DFT results

When the reaction Ru(EtCp)(NC4H4) → Ru(EtCp)* + NC4H4* (Ru(EtCp)(NC4H4) = (ethylcyclopentadienyl)(pyrrolyl)ruthenium) on clean C54-TiSi₂(001) (surface cell area 1.57 nm²) is calculated with optB88-vdW//r2SCAN+rVV10 (remark: not checked against measurements; the slab has a lower form), the reaction energy (from the separated reactants to the adsorbed products) is -4.10 eV.
We ran r2SCAN+rVV10 on the reaction Br* + H* → HBr(g) (recombinative desorption) at two neighbouring rebonded atoms at a step's foot (Si-Br and Ge-H) on otherwise uncovered (2×1) Si(001) with SB steps in the rebonded configuration (4.73 nm² supercell) (remark: not checked against measurements; a structure isn't fully relaxed; the steps were kept buckled, though a level form with spins is lower in some methods) and found that its reaction energy (to the separated products) is 2.68 eV.